DFT results

compound, symmetry, system, functional, remark, minimum principal value of the onsite force-constant tensor Φ_ii of the manganese atom [eV/Å²], Mn self-force constant in the principal direction of intermediate stiffness [eV/Å²], on-site spring constant k_max of manganese in the direction of greatest stiffness [eV/Å²]
IGZO, R3m, "Mn dopant on a Zn site (Mn_Zn), ordered structure, charge state +3, 2 unpaired electrons", HSE06, its small supercell probably lowers the symmetry, 24.3, 46.5, 46.6